the gas-phase dissociative electron attachment e⁻ + IBr → I + Br⁻
functional: CCSD(T)//ωB97X-D3(BJ)
remark: not checked against measurements
reaction threshold energy from thermochemistry at 0 K: -1.59 eV

SiSiSi on Rh(211)
functional: rev-vdW-DF2
remark: an adsorbate's atoms are at most weakly bonded to each other
net Bader charge of the adsorbate: 1.91 e
adsorption-induced work function shift Δφ for a surface area of 1.07 nm² per adsorbate: 0.04 eV
top harmonic vibrational frequency of the adsorbed species: 292 cm^-1

gaseous GeCl2(NCMe), name: (acetonitrile)dichlorogermanium
functional: r2SCAN-D4//ωB97X-D3(BJ)
remark: not checked against measurements
vertical ionization potential: 9.02 eV
IE_ad: 8.20 eV
adiabatic electron affinity (AEA) with the anion as a loose complex of fragments: 1.58 eV
VDE (fragmented anion, loosely held together): 2.23 eV

O3 on the siloxane-terminated α-quartz SiO2(0001) surface, coverage 0.70 per nm², intact
functional: HSE06-D3//r2SCAN+rVV10
remark: not checked against measurements
adsorption energy (negative if bound): -0.17 eV

monoclinic IGZO (P2/m, #10), Se incorporated on the O sublattice (Se_O), Ga and Zn ordered in rows, charge +1, spin 1/2, on the O site with 2 Ga and 2 Zn at a mean 2.03 Å, about Cs symmetry, nucleus: O with 1 Ga at 1.86 Å and 2 Zn at 1.97 to 1.99 Å, 2.83 Å from the atom with the most spin, mean of 2 alike
functional: DFT-HSE06
remark: this charge is never the stable one
a_iso(¹⁷O): -37.3 MHz
anisotropic ¹⁷O hyperfine coupling constant b (A∥ = a + 2b): -15.4 MHz
¹⁷O quadrupole coupling constant: 4.07 MHz
ηQ: 0.57
local spin population from Voronoi analysis: 0.092 electrons
PAW-sphere s spin population of the atom: 0.005 electrons

individual W atom on a free-standing 1H-MoS2 monolayer in which O occupies one S site of the upper S plane
functional: rev-vdW-DF2 on r2SCAN+rVV10 geometries
remark: not checked against measurements; the atom pulls one of the sheet's from its place; a trap on the path costs more to leave; assumes that the spin changes freely
through-layer migration barrier for an atom landing on the upper face, relative to its landing site: 1.48 eV
permeation barrier through the sheet from the lower side, relative to the adsorption site where the atom lands: 3.62 eV

an isolated pair of neutral C and Sc atoms, lowest electronic state found, relative to the separate atoms
functional: scalar-relativistic Hartree-Fock
remark: not checked against measurements
interaction potential at an internuclear distance of 0.35 Å: 833.9 eV
interaction potential at an internuclear distance of 0.4 Å: 602.8 eV
interaction potential at an internuclear distance of 0.45 Å: 451.0 eV
interaction potential at an internuclear distance of 0.5 Å: 344.5 eV
interaction potential at an internuclear distance of 0.6 Å: 200.6 eV
interaction potential at an internuclear distance of 0.7 Å: 113.8 eV

gaseous AsI3
functional: PBE0-D3(BJ)
d(As-I), centre to ligand: 2.552 angstrom
partial charge on the central As from IAO population analysis: 0.32 e
atoms-in-molecules (AIM) charge of the central As atom: 0.61 e

bare C54-phase TiSi2(001), Cl atom (in ClMoO2; bonded to Mo, and to Ti of the surface) of reacted MoO2Cl2 (split into ClMoO2 (on Si and Ti) and Cl (on Ti)), coverage 0.64 per nm²
functional: PBEsol ΔSCF on r2SCAN+rVV10 geometries
remark: its lab check passed, but had no case like this; the thin slab distorts; the surface is metastable, as it has a lower form; other products may be lower
Cl 2p3/2 core-electron binding energy (CEBE) from EF on a scale anchored to one measured line: 199.19 eV

amorphous HfO2 with 6.7 OH per nm², reaction O-H* + HfCp(NMe2)3 → O-Hf(C5H5)(NMe2)2* + HNMe2 (HfCp(NMe2)3 = (cyclopentadienyl)tris(dimethylamido)hafnium) at a full inhibitor layer of bis(dimethylamino)dimethylsilane (bound by SiMe2(NMe2)2 + H* → SiC4H12N* + C2H7N; 1.7 per nm²), less one molecule per cell,, 1.19 nm² cell, gas at 10 Pa
functional: transition-state theory on rev-vdW-DF2//r2SCAN+rVV10
remark: not checked against measurements; from a constrained structure, not a true saddle; one patch of a glass that a learned potential made; with estimated vibrations
log₁₀ of the net reaction rate per surface site (s⁻¹) at 150 °C, side reactions ignored: 0.3
log₁₀ of the net reaction rate per surface site (s⁻¹) at 250 °C, side reactions ignored: -1.1
log₁₀ of the net reaction rate per surface site (s⁻¹) at 350 °C, side reactions ignored: -2.1

wurtzite GaN (P63mc), Ni migration by the interstitial mechanism, path: the lowest for long-range travel within one plane, charge +2
functional: DFT-PBEsol
remark: a rival form or path lies close; the supercell may bias an open shell's anisotropy; not checked against measurements
lowest principal value of the elastic dipole difference, saddle point minus orientation-averaged ground state (positive = expansive): 3.2 eV
ΔP2 (ΔP1 ≤ ΔP2 ≤ ΔP3), principal values of the saddle-point elastic dipole minus the orientation-averaged ground-state dipole, positive = expansive: 5.9 eV
ΔP_max, largest principal elastic dipole of the transition state after subtracting the orientation-averaged ground-state dipole (positive for dilatation of the crystal): 16.0 eV

monoclinic gallium oxide, O-site vacancy next to N incorporated on the O sublattice (V_O–N_O), charge +2, spin 1/2, on the O site with 4 Ga at a mean 2.01 Å and the O site with 3 Ga at a mean 1.87 Å, about C1 symmetry, nucleus: O with 3 Ga at 1.84 to 1.96 Å, 2.96 Å from the atom with the most spin
functional: DFT-HSE06
¹⁷O A-tensor eigenvalue of smallest magnitude: -0.23 MHz
¹⁷O HFC principal value Aii (second largest in magnitude): -0.24 MHz
¹⁷O principal hyperfine coupling constant (largest in magnitude): -12.9 MHz
core-polarization contribution to the ¹⁷O isotropic hyperfine coupling constant: 3.35 MHz

amorphous multicomponent oxide with In, Ga and Zn cations in a mole ratio of 2:2:1, O atom (bonded to 3 In and 1 Zn; 3.14 Å from the defect) at interstitial H (charge -1; as a hydroxyl; nearest metals Zn at 2.4 Å, Ga at 2.5 Å, In at 2.5 Å, In at 3.0 Å and Ga at 3.2 Å)
functional: DFT-r2SCAN
remark: such values missed their lab check; a learned potential made the glass; it may ionize in a larger cell; metals trap two of the electrons, and in HSE06 such forms are almost never as stable as charge +1
¹⁷O C_Q: 1.22 MHz
asymmetry parameter η of the electric field gradient tensor: 0.61

clean molybdenum (110) surface, reaction Ta(NMe2)5 → Ta(NMe2)4* + NMe2* (Ta(NMe2)5 = pentakis(dimethylamido)tantalum), 1.12 nm² cell
functional: r2SCAN+rVV10
remark: the saddle covers only part of the step
Ta–N separation at the saddle point for the bond that breaks: 2.13 angstrom
lower bound on the imaginary frequency of the transition state: 66 cm^-1

gaseous HfClBr2, name: dibromochlorohafnium
functional: binary-encounter-Bethe (BEB) theory on Hartree-Fock orbitals with an ωB97M-V threshold
remark: not checked against measurements; Hartree-Fock's electronic state may differ from DFT's
kiz (Maxwellian, Te = 2 eV): 5e-16 m³/s
kiz (Maxwellian, Te = 3 eV): 3.8e-15 m³/s
kiz (Maxwellian, Te = 5 eV): 2.3e-14 m³/s
kiz (Maxwellian, Te = 10 eV): 1.1e-13 m³/s

tBuCOOH adsorbed on diamond(100)-(2×1), with one H on each dimer atom, coverage 0.99 per nm², intact
functional: RPBE-D3//r2SCAN+rVV10
remark: not checked against measurements
adsorption energy (negative if bound): -0.39 eV